Formula & Space group & System & Theory & Calculated band gap [eV] \\
\hline
HfTiNbN$_{3}$ & I4mm & pressurized to 4.5 GPa & HSE06 & 0.00 \\
NaBa4AuC2O10 & I-42m & at 12 GPa & HSE06 & 4.58 \\